AsCuIn₂Te₂ (space group #119) by r2SCAN => shear modulus 24 GPa, Young's modulus 62 GPa